Calculated properties

We ran r2SCAN on Pt substituting for Ni (next to 12 Ni) in CoNi7 (Fm-3m) (1 in 28) and found that its density of states within about 0.4 eV of the Fermi level is 0.992 states/eV per atom, its spin polarisation near the Fermi level is -70.96 %, its net spin moment of the cell is 27.44 μB and its largest spin moment on one atom is 1.965 μB.
When Br substituting for Se (site 3 of 3) in TaW3S5Se3 (P1) (1 in 6) is calculated with rVV10, the density of states within about 0.4 eV of the Fermi level is 0.274 states/eV per atom.